monoclinic PbTiGe<sub>2</sub>O<sub>7</sub> (C2) by HSE06 => ΔE<sub>f</sub> -2.03 eV atom⁻¹
tetragonal HfIrIn<sub>5</sub> (P4/mmm) by r²SCAN => density of states within about 0.2 eV of the Fermi energy 0.409 states/eV per atom
orthorhombic Li<sub>5</sub>NCl<sub>2</sub> (Immm) by PBEsol (remark: doubtful) => orientationally averaged effective hole mass (harmonic average) 2.951 m_0
tetragonal Hg<sub>2</sub>Zn<sub>5</sub>S<sub>7</sub> (I-4m2), -3% biaxial (001) strain at constant perpendicular cell length by PET-MAD-S 1.6+D3(BJ) (machine-learned potential) => elastic strain energy 18.96 meV atom⁻¹, half-trace of the in-plane stress tensor (compression negative) -5.167 GPa
triclinic IBrCl<sub>2</sub> (P-1) by HISS+SOC => theoretical minimum direct energy gap 2.961 eV, orientationally averaged effective hole mass (harmonic average) 2.187 m_0
L12 PdCu<sub>3</sub> (Pm-3m), -3% strain applied along the [111] axis by WC => theoretical band gap E<sub>g</sub> 0.00 eV [experiment: unstrained PdCu3 (Fm-3m): band gap = 0 eV (a metal, no gap)]
orthorhombic Fe<sub>4</sub>O<sub>5</sub> (Cmcm) by vdW-DF-cx (remark: not the ground state) => density of states within about 0.4 eV of the Fermi energy 0.890 states/eV per atom, spin polarization P close to the Fermi level -39.66 %, maximum local spin moment 3.841 Bohr magnetons
AgHgAl2O4 (P-6m2) by PBEsol => atomic volume 11.6 Å3/atom
Au2CdSiS3Te (Cm) by B3LYP => theoretical minimum direct energy gap 1.862 eV
orthorhombic ordered MgSe<sub>0.125</sub>Te<sub>0.875</sub> (Pmm2) by r²SCAN => atomic volume 32.8 Å3/atom
monoclinic Y<sub>6</sub>ScInN<sub>8</sub> (P2/m), (100)-plane biaxial strain: -1% by r²SCAN => theoretical minimum direct energy gap 0.879 eV
rhombohedral Pt<sub>4</sub>GeTe<sub>5</sub> (R-3m) by r2SCAN+rVV10 (remark: doubtful: it includes the strain energy of another functional's geometry) => ΔE<sub>f</sub> -0.17 eV atom⁻¹